[r2SCAN meta-GGA] BaMgAg2Al (space group #119): lowest optical-branch frequency at the BZ center (negative for an imaginary mode) = 78.19 cm⁻¹, ab-plane electron-phonon resistivity at 300 K = 18.50 micro-ohm cm, ρc (phonon-limited, 300 K) = 50.85 micro-ohm cm, λ = 0.440, mean free path of electrons at 300 K = 6.854 nm
[rVV10] CN2OS2 (space group P212121): lowest optical-branch frequency at the BZ center (negative for an imaginary mode) = 48.12 cm⁻¹
[r2SCAN meta-GGA] V3Cu (space group #65), external pressure of 20 GPa: lowest optical-branch frequency at the BZ center (negative for an imaginary mode) = 111.5 cm⁻¹
[PET-MAD-S 1.6 (machine-learned potential)] SnGe (space group #8): lowest optical-branch frequency at the BZ center (negative for an imaginary mode) = 38.18 cm⁻¹